Computed values

r2SCAN meta-GGA predicts that Cu2FeGeS4 (I-4) has an average Bader volume per Cu atom of 13.6 Å3, an average Bader volume per Fe atom of 12.9 Å3, an average Bader volume per Ge atom of 13.5 Å3 and an average Bader volume per S atom of 23.5 Å3. r2SCAN+U gives YMn3(BO3)4 (R3) an average Bader volume per Y atom of 12.4 Å3, an average Bader volume per Mn atom of 8.0 Å3, an average Bader volume per B atom of 1.5 Å3 and an average Bader volume per O atom of 13.0 Å3. r2SCAN+rVV10 gives ordered CeTe$_{0.5}$Se$_{1.5}$ (Pma2) a theoretical band gap in the presence of spin-orbit coupling of 0.00 eV. r2SCAN+rVV10 gives C$_8$H$_4$N$_4$S$_2$ (P2$_1$/c) a principal EFG component V$_{zz}$ at the S site of -21.1 ×10²¹ V/m², a S quadrupolar asymmetry parameter η$_Q$ of 0.87, an absolute value of the nuclear quadrupole coupling constant of sulfur of 35.4 MHz and a highest NQR transition frequency for S of 19.8 MHz. r2SCAN meta-GGA predicts that Li$_4$PtSiO$_6$ (C2) has an E_above_hull of 38 meV atom⁻¹, a crystal binding energy relative to isolated atoms of 4.88 eV atom⁻¹, a D$_{calc}$ of 5.70 g/cm3 and a heat of formation with spin-orbit effects included of -2.083 eV atom⁻¹. r2SCAN meta-GGA gives La$_5$Mg$_8$Sn$_8$ (C2/m) (remark: metallic, and in good metals electrons carry most of the heat) a Pugh's ductility index (B/G) of 1.48, a longitudinal wave speed c$_L$ of 4.39 km/s, a transverse speed of sound of 2.61 km/s, a Debye sound velocity v$_D$ of 2.89 km/s, a Debye temperature (Θ$_D$) of 283 K and a minimum lattice thermal conductivity of 0.58 W/(m·K). r2SCAN meta-GGA gives Rb$_2$UPuO$_6$ (Fm-3m) a U local moment of 0.05 μB and a Pu local moment of 3.55 μB. r2SCAN meta-GGA gives Na$_2$C$_3$O$_2$ (C2/c) an electron effective mass along [010] of 1.7 m_e, an electron effective mass along the c axis of 2.5 m_e and an electron effective mass perpendicular to the bc plane of 9.2 m_e. r2SCAN meta-GGA gives silicon (I-43m) an average Bader volume per Si atom of 21.6 Å3. r2SCAN+rVV10 predicts that Cs$_2$PuI$_2$Br$_4$ (I4/mmm) has a magnetic moment per atom of 0.0 μB per atom. r2SCAN meta-GGA gives IrBiSb (P2$_1$/c) a volume of 24 Å3/atom. r2SCAN+rVV10 gives Sr2GaSnBi (Pmmn) a C44 of 23.2 GPa, a C55 of 6.8 GPa and a C66 of 23.7 GPa. HSE06 hybrid DFT gives CsNa2WBr8 (No. 2) a theoretical bandgap of 1.2 eV. HSE06 hybrid DFT gives RbScPuCl6 (P-31c) a theoretical bandgap of 1.1 eV. r2SCAN meta-GGA gives LaMn$_2$Ni$_3$ (P6/mmm) an average Bader volume per La atom of 20.9 Å3, an average Bader volume per Mn atom of 12.9 Å3 and an average Bader volume per Ni atom of 15.7 Å3. r2SCAN meta-GGA gives HfZn$_5$ (Cmmm) a hafnium 5d density of states at the Fermi energy per eV per hafnium atom of 1.08 and a zinc 3d density of states at the Fermi energy per eV per zinc atom of 0.011. r2SCAN meta-GGA gives PdAuGa (P-62m) an imaginary part of the interband dielectric function at 3 eV of 11 and an imaginary part of the interband dielectric function at 5 eV of 7.0. r2SCAN meta-GGA predicts that Zr$_6$InSn (P-6m2) has a zirconium 4d density of states at the Fermi energy per eV per zirconium atom of 0.59, an indium 5s density of states at the Fermi energy per eV per indium atom of 0.017, an indium 5p density of states at the Fermi energy per eV per indium atom of 0.27, a tin 5s density of states at the Fermi energy per eV per tin atom of 0.022 and a tin 5p density of states at the Fermi energy per eV per tin atom of 0.23. r2SCAN+rVV10 predicts that C10H11CdNO8 (P-1) has a principal EFG component V$_{zz}$ at the N site of -8.25 ×10²¹ V/m², a N quadrupolar asymmetry parameter η$_Q$ of 0.35, an absolute value of the nuclear quadrupole coupling constant of nitrogen of 4.08 MHz, a highest NQR transition frequency for N of 3.42 MHz, a principal EFG component V$_{zz}$ at the Cd site of 5.30 ×10²¹ V/m² and a Cd quadrupolar asymmetry parameter η$_Q$ of 0.99. r2SCAN meta-GGA predicts that Ba$_4$AgSn$_3$O$_{12}$ (Im-3m) has a size of the spin moment per silver atom with spin-orbit interaction included of 0.31 μB. r2SCAN+U predicts that RbCoCrF$_6$ (C2/m) has a Cr–F nearest-neighbor distance of 1.90 Å, a Co–F nearest-neighbor distance of 1.99 Å and a Rb–F nearest-neighbor distance of 2.92 Å. HSE06 hybrid DFT gives TlNbOCl4 (Pbca) a theoretical E$_g$ (direct) of 2.94 eV, a theoretical band gap in the presence of spin-orbit coupling of 2.92 eV and a theoretical smallest direct gap including spin–orbit coupling (SOC) of 2.92 eV. r2SCAN+rVV10 predicts that Zn(HSeO3)2·2H2O (P21/c) has a H–O nearest-neighbor distance of 0.98 Å, a Se–O nearest-neighbor distance of 1.68 Å and a Zn–O nearest-neighbor distance of 2.06 Å. r2SCAN+rVV10 gives K$_9$Fe$_2$S$_7$ (P2$_1$3) a magnetic moment per atom of 0.0 μB per atom. r2SCAN meta-GGA predicts that Ta$_4$NbV (C2/m) has a volume of 17 Å3/atom. HSE06 hybrid DFT gives Ca$_3$SbP (C2/m) a theoretical E$_g$ (direct) of 1.33 eV, a theoretical band gap in the presence of spin-orbit coupling of 1.29 eV and a theoretical smallest direct gap including spin–orbit coupling (SOC) of 1.29 eV. r2SCAN meta-GGA gives La$_2$PdGa (Amm2) a K$_0$ of 53 GPa. r2SCAN meta-GGA gives Lu$_7$Te (Cmcm) an average interband ε₂ between 800 and 2500 nm of 25. r2SCAN+U gives TlCr$_2$HfO$_8$ (P2/c) a Cr–O nearest-neighbor distance of 1.60 Å, a Hf–O nearest-neighbor distance of 2.05 Å and a Tl–O nearest-neighbor distance of 2.87 Å. r2SCAN meta-GGA gives Ca$_4$Au$_9$Al$_{13}$ (P-6m2) an imaginary part of the interband dielectric function at 0.5 eV of 144, an imaginary part of the interband dielectric function at 0.75 eV of 78, an imaginary part of the interband dielectric function at 1 eV of 47, an imaginary part of the interband dielectric function at 1.25 eV of 31, an imaginary part of the interband dielectric function at 1.5 eV of 21 and an imaginary part of the interband dielectric function at 2 eV of 11. r2SCAN meta-GGA gives Mn2Rh9Pd (P4/mmm) a principal EFG component V$_{zz}$ at the Mn site of -0.63 ×10²¹ V/m², a Mn quadrupolar asymmetry parameter η$_Q$ of 0.00, an absolute value of the nuclear quadrupole coupling constant of manganese of 5.02 MHz, a highest NQR transition frequency for Mn of 1.51 MHz and a principal EFG component V$_{zz}$ at the Pd site of -0.03 ×10²¹ V/m². r2SCAN meta-GGA predicts that Sn2Mo15S19 (P63/m) has a Bader partial charge averaged over Sn sites of 1.15 e, a Bader partial charge averaged over Mo sites of 0.98 e and a Bader partial charge averaged over S sites of -0.90 e.